First-principles data

hybrid DFT (HSE06) run on C vacancy near the nitrided SiO₂/4H-SiC interfaces on both polar faces, 6.4 Å into the 4H-SiC from interface 1, the Si face, (0001), of 4H-SiC against nitrided SiO2, at a site bonded to 4 Si, Fermi level at the VBM of 4H-SiC, against graphite (remark: one site in one model; not checked against measurements) finished: formation energy (q = +2) = 1.57 eV, formation energy (q = +1) = 3.01 eV, formation energy (q = 0) = 4.52 eV, formation energy (q = -1) = 7.26 eV, formation energy (q = -2) = 10.12 eV
hybrid DFT (HSE06) run on Zn substituting for Al near the a-Al₂O₃/a-InGaZn₄O₇ interface, 5.1 Å into the amorphous Al2O3 from interface 2, at a site bonded to 5 O, Fermi level at the VBM of amorphous InGaZn4O7, against hcp Zn and fcc Al (remark: one site in one model; includes a wider rearrangement of the stack; not converged with the cell's size; a hybrid's energy for a metal is a doubtful reference; not checked against measurements) finished: formation energy (q = +1) = 3.65 eV